Simulation summary

Task: estimate the r2SCAN result for a (001)-oriented As1 Bi1 Sr1 surface in Cmcm (4.3 Å film) (remark: doubtful).
Answer: density of states within about 0.2 eV of the Fermi level 0.951 states/eV per atom

Q: What does HSE06 give for a thin (0001)-oriented layer of Al1 Co2 Ge2 (about 9 Å thick (on the ordered crystal's own axes), with Si for the outermost Ge)?
A: The density of states within about 0.2 eV of the Fermi level is 0.196 states/eV per atom.

Q: What does OFR2 give for the (100) surface of La5P4Sb in C2/m (18.6 Å film)?
A: The density of states within about 0.2 eV of the Fermi level is 0.179 states/eV per atom.

Q: What does HSE06 give for the (010) surface of Mg2Ir3Zn3 in Amm2 (5.9 Å film)?
A: The density of states within about 0.2 eV of the Fermi level is 0.454 states/eV per atom.

Task: estimate the r2SCAN+SOC result for a (010)-oriented Ge2 Pt1 Rh1 surface in Pmn2$_1$ (11.1 Å film).
Answer: density of states within about 0.2 eV of the Fermi level 0.509 states/eV per atom

Q: What does EV93 give for Hf1 N5 Nb4 in I4/m?
A: The density of states within about 0.2 eV of the Fermi level is 0.321 states/eV per atom.

Task: estimate the vdW-DF-cx result for a (101) film of Ti3Mo2Zn (about 9 Å thick ({310} on the underlying cubic axes), with Zr for the outermost Ti).
Answer: density of states within about 0.2 eV of the Fermi level 1.068 states/eV per atom

Q: What does PBEsol give for Au1 In4 Pd1 in P4/mmm?
A: The density of states within about 0.2 eV of the Fermi level is 0.341 states/eV per atom.

Q: What does PBEsol give for C4 Hf1 Nb1 Ti2 in Cm?
A: The density of states within about 0.2 eV of the Fermi level is 0.244 states/eV per atom, the shear modulus (Hill average) is 201.1 GPa, the Young's modulus (Hill average) is 484.5 GPa, the Poisson's ratio (Hill average) is 0.205, the longitudinal speed of sound in a polycrystal is 8.232 km/s and the transverse speed of sound in a polycrystal is 5.016 km/s.

Task: estimate the LDA result for a (001)-oriented Cr1 Ge2 surface in Pnma (16.3 Å film).
Answer: density of states within about 0.2 eV of the Fermi level 0.435 states/eV per atom, spin polarisation near the Fermi level -2.77 % and largest spin moment on one atom 3.232 μB

Q: What does PBEsol give for a (001)-oriented Ge3 Mg1 Sr1 surface in Cmcm (4.0 Å film) (remark: doubtful)?
A: The density of states within about 0.2 eV of the Fermi level is 0.387 states/eV per atom.

Task: estimate the SOGGA result for a thin (100)-oriented layer of Ga3 Mn2 Ti1 (about 8 Å thick ({110} on the underlying tetragonal axes), with Sn for the outermost Ga).
Answer: density of states within about 0.2 eV of the Fermi level 0.569 states/eV per atom, spin polarisation near the Fermi level 4.85 % and largest spin moment on one atom 2.791 μB

Q: What does vdW-DF-cx give for As2 C1 V2 in R-3m?
A: The density of states within about 0.2 eV of the Fermi level is 0.695 states/eV per atom.

Q: What does rev-vdW-DF2 give for the (010) surface of Y6BSe3S2 in C2/m (5.9 Å film)?
A: The density of states within about 0.2 eV of the Fermi level is 0.627 states/eV per atom.

Q: What does BEEF-vdW give for a (110)-oriented Al1 La3 Zn2 surface in P4/mmm (13.0 Å film)?
A: The density of states within about 0.2 eV of the Fermi level is 0.950 states/eV per atom.

Q: What does PBEsol give for a thin (110)-oriented layer of Au5 Cu1 Sn4 (about 12 Å thick) (remark: doubtful)?
A: The density of states within about 0.2 eV of the Fermi level is 0.362 states/eV per atom.